Simulation summary

Q: What does r2SCAN molecular dynamics give for the recoil ejection of S from the surface of monolayer of MoS2, then modified (S replaced by 2 O: 2.9 per nm²) (S atom 2.17 Å below the topmost atom, with 4 S-Mo bonds to the surface, 7.75 eV recoil along the outward surface normal, 1.40 nm² cell, 0 K, single trajectory)?
A: The force on S at 106.12 fs (positive back toward the surface) is -0.01 eV/Å, the force on S at 130.12 fs (positive back toward the surface) is -0.19 eV/Å, the force on S at 151.12 fs (positive back toward the surface) is -0.02 eV/Å and the force on S at 172.12 fs (positive back toward the surface) is 0.03 eV/Å.